Calculated properties

Si3N4 on Si(001), N atom (bonded to 1 H at 1.03 Å and 3 Si at 1.79 to 2.00 Å; bonded to the added H; 0.2 Å into the amorphous Si3N4 from the interface) at interstitial H (charge +1; 0.4 Å into the Si from the interface) in a stack by HSE06 ΔSCF (remark: atoms' shifts narrowly missed their lab check; one small model of the interface) => core-level N 1s binding-energy shift (relative to the mean line inside the amorphous Si3N4 without the defect) 1.90 eV